antiparallel bilayer of MoSe2 on WSe2 midway between AbA BaB and AbA CbC stacking, registry given bottom first, anions in caps, strained to a shared lattice constant a, symmetric dual-gate FET doping, electronic T = 300 K, frozen ions / rev-vdW-DF2 (remark: not checked against measurements) / electronic free energy relative to AbA BaB stacking with 3×10¹³ electrons per cm² 26.47 meV per unit cell